trirutile ZnTa$_{2}$O$_{6}$, +1.5% biaxial strain in the (100) plane
functional: DFT (r2SCAN)
remark: doubtful: two programs disagree under PBEsol
optical extinction coefficient at a wavelength of 193 nm: 1.461

TlNbF$_{8}$ (space group Amm2, orthorhombic)
functional: hybrid DFT (HSE06)
remark: doubtful: two programs disagree under PBEsol
optical extinction coefficient at a wavelength of 193 nm: 0.363

Kr (space group Im$\bar{3}$m, cubic)
functional: G0W0+BSE
optical extinction coefficient at a wavelength of 193 nm: 0.000

Pb$_{3}$MgSe$_{4}$ (space group I4/mmm, tetragonal)
functional: DFT (PBEsol)
optical extinction coefficient at a wavelength of 193 nm: 1.848

Ba3SnO4 (space group Amm2)
functional: DFT (PBEsol)
optical extinction coefficient at a wavelength of 193 nm: 0.937

HfTiGe$_{2}$O$_{8}$ (space group I$\bar{4}$, tetragonal), +1.6% biaxial strain in the (001) plane
functional: DFT (PBEsol)
remark: doubtful: two programs disagree under PBEsol
optical extinction coefficient at a wavelength of 193 nm: 1.261

CsTaAs$_{2}$O$_{8}$ (space group C2/m, monoclinic)
functional: DFT (PBEsol)
remark: doubtful: two programs disagree under PBEsol
optical extinction coefficient at a wavelength of 193 nm: 0.836

Pd$_{2}$PtZn$_{2}$O$_{8}$ (space group C2/m, monoclinic)
functional: DFT (r2SCAN)
remark: doubtful: two programs disagree under PBEsol
optical extinction coefficient at a wavelength of 193 nm: 1.606

Mg2Cd2ZnSe5 (space group Imm2)
functional: DFT (PBEsol)
optical extinction coefficient at a wavelength of 193 nm: 1.615

RbMgBiCl$_{6}$ (space group P312, trigonal)
functional: AK13
optical extinction coefficient at a wavelength of 193 nm: 1.589
orientationally averaged refractive index in the long-wavelength limit: 1.573
double refraction (n$_{e}$ − n$_{o}$): -0.111

NaHTe (space group P4/nmm, tetragonal)
functional: BEEF-vdW
remark: doubtful: it relaxed to a cell whose proportions differ from the given one's by over 8%
optical extinction coefficient at a wavelength of 193 nm: 1.887

AuP$_{3}$O$_{8}$ (space group C2/m, monoclinic)
functional: DFT (PBEsol)
remark: doubtful: two programs disagree under PBEsol
optical extinction coefficient at a wavelength of 193 nm: 0.389

Ga$_{2}$SiSe (space group I$\bar{4}$2d, tetragonal)
functional: HLE16
optical extinction coefficient at a wavelength of 193 nm: 2.481
orientationally averaged refractive index in the long-wavelength limit: 3.111

In$_{2}$MoWN$_{6}$ (space group R3, rhombohedral)
functional: DFT (PBEsol)
optical extinction coefficient at a wavelength of 193 nm: 1.668
orientationally averaged refractive index in the long-wavelength limit: 3.508

LiAg$_{2}$Cl$_{3}$ (space group Cmcm, orthorhombic)
functional: DFT (PBEsol)
remark: doubtful: it relaxed to a cell whose proportions differ from the given one's by over 8%
optical extinction coefficient at a wavelength of 193 nm: 0.829
orientationally averaged refractive index in the long-wavelength limit: 2.147

Mg$_{2}$Ga$_{2}$O$_{5}$ (space group P6$_{3}$/mmc, hexagonal)
functional: DFT (PBEsol)
optical extinction coefficient at a wavelength of 193 nm: 0.601
orientationally averaged refractive index in the long-wavelength limit: 1.938
double refraction (n$_{e}$ − n$_{o}$): -0.084

CsTaN$_{2}$O$_{8}$ (space group C2/m, monoclinic)
functional: DFT (PBEsol)
optical extinction coefficient at a wavelength of 193 nm: 0.489

WRuCu (space group I4mm)
functional: DFT (PBEsol)
remark: doubtful: two programs disagree under PBEsol
optical extinction coefficient at a wavelength of 193 nm: 2.650

Li$_{9}$NTe$_{3}$ (space group Pm$\bar{3}$m, cubic)
functional: HLE16
optical extinction coefficient at a wavelength of 193 nm: 2.172
orientationally averaged refractive index in the long-wavelength limit: 2.158
double refraction (n$_{e}$ − n$_{o}$): 0.000

GeTiO$_{3}$ (space group Pm$\bar{3}$m, cubic)
functional: rev-vdW-DF2+U
optical extinction coefficient at a wavelength of 193 nm: 2.235

Yb$_{4}$P$_{2}$O (space group I4/mmm, tetragonal)
functional: DFT (PBEsol)
optical extinction coefficient at a wavelength of 193 nm: 1.819